Computed values

LaCo (P6₃/mmc), ε_biax = -1% in the (0001) plane by MACE-MPA-0 (machine-learned potential) -> volume 22.2 Å3/atom
ErAuAg₄ (F4̄3m) by PBEsol (remark: not the ground state) -> volume 18.8 Å3/atom
CdSiP2 (I-42d), -0.8% uniaxial strain along [110] by PET-OMat-S (machine-learned potential) -> volume 21.6 Å3/atom
InGa7Te2Se6 (P3m1), at 6 GPa by PET-OMAD-S+D3(BJ) (machine-learned potential) -> volume 22.0 Å3/atom
Pt₂In (P6₃/mmc), under an applied pressure of 15 GPa by r2SCAN+SOC -> volume 15.8 Å3/atom
NiMoO₃ (R3̄) by PBEsol -> volume 9.9 Å3/atom
Ti₈FeCo₃In₄ (P1), under an applied pressure of 8 GPa by HSE06 -> volume 15.6 Å3/atom
C₂₀H₁₆Br₄InS₈Se₈ (P1̄), under an applied pressure of 1 GPa by rVV10 -> volume 15.1 Å3/atom
KNdO2 (R-3m) by MACE-MPA-0 (machine-learned potential) -> volume 18.4 Å3/atom
Ba₂CuPd₃Zn₄ (C222), uniaxial strain ε = -1% along [100] by HSE06 -> volume 21.5 Å3/atom
Ga₄AlN₂As₃ (R3m) by r2SCAN -> volume 17.7 Å3/atom
Mg6InAl (P4/mmm) by PET-OMAD-S (machine-learned potential) -> volume 21.2 Å3/atom